DFT results

HfSi (Cmcm) was studied in r²SCAN, where its real part of the dielectric function at 633 nm equals 1.4 and its imaginary part of the dielectric function at 633 nm equals 18.
As4 Si1 Sn1 Zn2 (I-42m, No. 121) was studied in r²SCAN, where its conduction-band effective mass equals 0.16 m_e.